DFT results

transition-state theory on rev-vdW-DF2//r2SCAN+rVV10 (no better than guessing on published processes) gives the initial uptake of tricarbonyl(trimethylenemethane)ruthenium after the inhibitor bis(dimethylamino)dimethylsilane (100 Pa; a full layer wherever it stays) on bare Ru(0001) versus methylated amorphous SiO2 (a model of SiOCH), with 2.8 Si-CH3 and 1.4 OH per nm² (under 10 Pa of precursor) (remark: this method missed its lab check on sticking probabilities; first steps on ideal surfaces, not a film's selectivity; one patch of a glass that a learned potential made; the limits are for a further step that takes 1 s or no time; the slab may have a lower form; this approach missed its lab check on selectivity; uptake on Ru(0001) may be too high; uptake on SiOCH may be too high) a lower limit of the common logarithm of the Ru(0001)-to-SiOCH uptake-rate ratio at 150 °C of 8.7 and an upper end of the range of log10(rate on Ru(0001) / rate on SiOCH) for uptake at 150 °C of 9.8.